Calculated properties

formula  system  method  remark  result
amorphous oxide with a metal composition of In:Ga:Zn = 10:1:1  O atom (bonded to 3 In and 1 Ga; 3.71 Å from the defect) at an O vacancy holding two H (charge 0; as two H on metals; the missing O was bonded to 3 In; nearest metals In at 1.7 Å, In at 2.3 Å, In at 2.3 Å, In at 3.1 Å and In at 3.6 Å)  HSE06 on r2SCAN geometries  such values missed their lab check; a learned potential made the glass  quadrupole coupling C_Q of ¹⁷O 2.20 MHz
low-density amorphous InGaZnO₄ (5.24 g/cm³)  O atom (bonded to 1 Ga and 2 Zn; 3.39 Å from the defect) at an O vacancy holding one H (charge +1; as H on metal; the missing O was bonded to 2 Ga and 1 Zn; nearest metals Ga at 1.8 Å, Ga at 1.9 Å, Zn at 2.6 Å, Zn at 3.0 Å and Zn at 3.2 Å)  LAK on r2SCAN geometries  such values missed their lab check; a learned potential made the glass  quadrupole coupling C_Q of ¹⁷O 4.44 MHz
amorphous oxide of Ga and Zn in the atomic ratio 1:2  O atom (bonded to 2 Ga and 1 Zn; 2.92 Å from the defect) at an O vacancy holding two H (charge 0; as two H on metals; the missing O was bonded to 2 Ga and 1 Zn; nearest metals Ga at 1.8 Å, Zn at 2.0 Å, Zn at 2.5 Å, Zn at 2.6 Å and Zn at 3.5 Å)  HSE06 on r2SCAN geometries  such values missed their lab check; a learned potential made the glass; includes a lasting rearrangement of the glass  quadrupole coupling C_Q of ¹⁷O 5.45 MHz
amorphous oxide of In and Ga in the atomic ratio 1:2  O atom (bonded to 3 Ga; 2.50 Å from the defect) at an O vacancy holding one H (charge -1; as H on metal; the missing O was bonded to 2 In and 1 Ga; nearest metals Ga at 1.5 Å, In at 2.0 Å, In at 2.4 Å, Ga at 3.0 Å and Ga at 3.4 Å)  LAK on r2SCAN geometries  such values missed their lab check; a learned potential made the glass; metals trap two of the electrons, and in HSE06 such forms are almost never as stable as charge +1  quadrupole coupling C_Q of ¹⁷O 5.88 MHz
amorphous In-Ga-Zn oxide (In:Ga:Zn = 1:1:2)  O atom (bonded to 1 Ga and 3 Zn at 1.95 to 2.07 Å), defect-free, quenched sample 2  r2SCAN with semicore states  such values missed their lab check; a learned potential made the glass; the sign means little, as η is near 1  quadrupole coupling C_Q of ¹⁷O 1.95 MHz
amorphous oxide of In and Zn in the atomic ratio 2:1  O atom (bonded to 2 In and 2 Zn at 2.04 to 2.22 Å), quenched, defect-free, sample ID 1  HSE06 on r2SCAN geometries  such values missed their lab check; a learned potential made the glass  quadrupole coupling C_Q of ¹⁷O 3.83 MHz
amorphous oxide with a metal composition of In:Ga:Zn = 4:2:3  O atom (bonded to 3 In and 1 Zn at 2.05 to 2.38 Å), quenched, defect-free, sample ID 4  r2SCAN with semicore states  such values missed their lab check; a learned potential made the glass  quadrupole coupling C_Q of ¹⁷O 2.17 MHz
amorphous oxide with a metal composition of In:Ga:Zn = 3:1:1  O atom (bonded to 1 In, 1 Ga and 2 Zn at 1.90 to 2.16 Å), quenched, defect-free, sample ID 1  LAK on r2SCAN geometries  such values missed their lab check; a learned potential made the glass  quadrupole coupling C_Q of ¹⁷O 1.38 MHz
amorphous oxide of Ga and Zn in the atomic ratio 5:1  O atom (bonded to 3 Ga; 2.17 Å from the defect) at an O vacancy (charge +2; the missing O was bonded to 3 Ga and 1 Zn; nearest metals Ga at 2.1 Å, Ga at 2.3 Å, Ga at 2.8 Å, Zn at 2.9 Å and Ga at 3.1 Å)  HSE06 on r2SCAN geometries  such values missed their lab check; a learned potential made the glass; includes a lasting rearrangement of the glass  quadrupole coupling C_Q of ¹⁷O 5.30 MHz
amorphous oxide with a metal composition of In:Ga:Zn = 5:1:3  O atom (bonded to 2 In and 2 Zn at 1.98 to 2.38 Å), quenched, defect-free, sample ID 1  r2SCAN with semicore states  such values missed their lab check; a learned potential made the glass  quadrupole coupling C_Q of ¹⁷O 5.40 MHz
amorphous In-Ga oxide (In:Ga = 1:5)  O atom (bonded to 2 In and 2 Ga at 1.83 to 2.54 Å), defect-free, quenched sample 1  LAK on r2SCAN geometries  such values missed their lab check; a learned potential made the glass  quadrupole coupling C_Q of ¹⁷O -3.02 MHz
amorphous oxide of In and Zn in the atomic ratio 1:2  O atom (bonded to 1 In and 3 Zn; 3.49 Å from the defect) at interstitial H (charge +1; as a hydroxyl; nearest metals Zn at 2.5 Å, Zn at 2.6 Å, In at 2.6 Å, In at 2.6 Å and Zn at 2.8 Å)  HSE06 on r2SCAN geometries  such values missed their lab check; a learned potential made the glass  quadrupole coupling C_Q of ¹⁷O -2.06 MHz
amorphous oxide with a metal composition of In:Ga:Zn = 3:1:2  O atom (bonded to 2 In and 2 Zn; 3.28 Å from the defect) at interstitial H (charge +1; as a hydroxyl; nearest metals In at 2.6 Å, In at 2.7 Å, In at 2.7 Å, Zn at 2.9 Å and Ga at 3.0 Å)  HSE06 on r2SCAN geometries  such values missed their lab check; a learned potential made the glass; the structure isn't a minimum in HSE06; the sign means little, as η is near 1  quadrupole coupling C_Q of ¹⁷O -1.69 MHz
amorphous oxide with a metal composition of In:Ga:Zn = 2:1:1  O atom (bonded to 1 In, 1 Ga and 2 Zn; 2.73 Å from the defect) at an O vacancy holding two H (charge 0; as two H on metals; the missing O was bonded to 2 In and 2 Zn; nearest metals Zn at 2.0 Å, In at 2.1 Å, In at 2.2 Å, Zn at 2.5 Å and Zn at 3.4 Å)  DFT (r2SCAN)  such values missed their lab check; a learned potential made the glass  quadrupole coupling C_Q of ¹⁷O 1.74 MHz; field-gradient asymmetry η 0.74
a-Ga₂O₃  O atom (bonded to 3 Ga at 1.81 to 2.05 Å), quenched, defect-free, sample ID 1  r2SCAN with semicore states  such values missed their lab check; a learned potential made the glass  quadrupole coupling C_Q of ¹⁷O 5.28 MHz
amorphous oxide of In and Ga in the atomic ratio 3:1  O atom (bonded to 4 In at 2.09 to 2.31 Å) (the higher in coupling of 2 such), quenched, defect-free, sample ID 1  LAK on r2SCAN geometries  such values missed their lab check; a learned potential made the glass; the sign means little, as η is near 1  quadrupole coupling C_Q of ¹⁷O 2.12 MHz
amorphous oxide with a metal composition of In:Ga:Zn = 1:3:6  O atom (bonded to 1 Ga and 3 Zn at 1.84 to 2.13 Å), quenched, defect-free, sample ID 1  HSE06 on r2SCAN geometries  such values missed their lab check; a learned potential made the glass  quadrupole coupling C_Q of ¹⁷O 2.79 MHz
amorphous oxide of Ga and Zn in the atomic ratio 1:1  O atom (bonded to 3 Zn; 3.12 Å from the defect) at interstitial H (charge -1; as a hydroxyl; nearest metals Zn at 2.5 Å, Ga at 2.6 Å, Zn at 2.6 Å, Zn at 2.6 Å and Zn at 2.6 Å)  LAK on r2SCAN geometries  such values missed their lab check; a learned potential made the glass; it may ionize in a larger cell; metals trap two of the electrons, and in HSE06 such forms are almost never as stable as charge +1; includes a lasting rearrangement of the glass  quadrupole coupling C_Q of ¹⁷O 4.75 MHz
amorphous oxide of In and Zn in the atomic ratio 1:1  O atom (bonded to 1 In and 3 Zn; 2.93 Å from the defect) at an O vacancy holding one H (charge +1; as H on metal; the missing O was bonded to 1 In and 3 Zn; nearest metals Zn at 1.9 Å, In at 1.9 Å, Zn at 2.1 Å, Zn at 2.6 Å and Zn at 3.3 Å)  HSE06 on r2SCAN geometries  such values missed their lab check; a learned potential made the glass  quadrupole coupling C_Q of ¹⁷O 1.52 MHz
amorphous oxide with a metal composition of In:Ga:Zn = 1:3:2  O atom (bonded to 1 In and 2 Ga; 3.18 Å from the defect) at an O vacancy (charge +2; the missing O was bonded to 3 Ga; nearest metals Ga at 1.9 Å, Ga at 1.9 Å, Ga at 2.4 Å, Zn at 2.7 Å and Zn at 3.1 Å)  DFT (r2SCAN)  such values missed their lab check; a learned potential made the glass  quadrupole coupling C_Q of ¹⁷O 5.74 MHz; field-gradient asymmetry η 0.37
amorphous oxide with a metal composition of In:Ga:Zn = 1:1:4  O atom (bonded to 3 In and 1 Zn; 3.87 Å from the defect) at interstitial H (charge -1; as H on metal; nearest metals In at 1.8 Å, Ga at 2.4 Å, Zn at 2.6 Å, Zn at 2.7 Å and Ga at 3.3 Å)  DFT (r2SCAN)  such values missed their lab check; a learned potential made the glass; usually not the lowest form at this charge  quadrupole coupling C_Q of ¹⁷O 2.25 MHz; field-gradient asymmetry η 0.81
a-In₂O₃  O atom (bonded to 4 In; 3.74 Å from the defect) at interstitial H (charge -1; as a hydroxyl; nearest metals In at 2.3 Å, In at 2.6 Å, In at 2.7 Å, In at 2.8 Å and In at 3.0 Å)  DFT (r2SCAN)  such values missed their lab check; a learned potential made the glass; it may ionize in a larger cell; metals trap two of the electrons, and in HSE06 such forms are almost never as stable as charge +1; includes a lasting rearrangement of the glass  quadrupole coupling C_Q of ¹⁷O 2.05 MHz; field-gradient asymmetry η 0.81
amorphous oxide of Ga and Zn in the atomic ratio 2:1  O atom (bonded to 1 Ga and 2 Zn at 1.82 to 1.96 Å), quenched, defect-free, sample ID 2  DFT (r2SCAN)  such values missed their lab check; a learned potential made the glass  quadrupole coupling C_Q of ¹⁷O 6.02 MHz; field-gradient asymmetry η 0.42
amorphous Ga-Zn oxide (Ga:Zn = 1:5)  O atom (of a hydroxyl; neighbours Zn at 1.98 Å (which has 4 O), Zn at 2.04 Å (4 O); H at 0.968 Å; 0.97 Å from the defect) at an O vacancy holding two H (charge +2; as one H on metal and a hydroxyl; the missing O was bonded to 2 Ga and 1 Zn; nearest metals Ga at 1.4 Å, Zn at 1.9 Å, Ga at 2.3 Å, Zn at 3.6 Å and Zn at 3.6 Å)  DFT (r2SCAN)  such values missed their lab check; a learned potential made the glass; includes a lasting rearrangement of the glass  quadrupole coupling C_Q of ¹⁷O -6.12 MHz; field-gradient asymmetry η 0.37